First-principles data

Formula & Symmetry & Case & Functional & Remark & Result \\
\hline
YSc2GaN & P4/mmm & neutral Y-on-Sc antisite, 30-atom cell & r²SCAN+D3(BJ)-ATM & - & density of states within about 0.4 eV of the Fermi level 0.434 states/eV per atom \\
Ca₃Ga₃PtSn₂(101̄0) & P6̄2m, no. 189 & slab thickness = 18.7 Å & PET-MAD-S 1.6 (machine-learned potential) & - & surface energy 0.8 J/m2 \\
BaBi₃Pt & P1, no. 1 & lanthanum at the barium position, 1-in-6 replacement & PBEsol & - & density of states within about 0.4 eV of the Fermi level 0.484 states/eV per atom \\
K2AgVS4 & C2/c & neutral K-on-Ag antisite, 32-atom cell, from the pure elements & PBEsol & doubtful: it relaxed to a cell whose proportions differ from the given one's by over 8% & formation energy -0.8 eV \\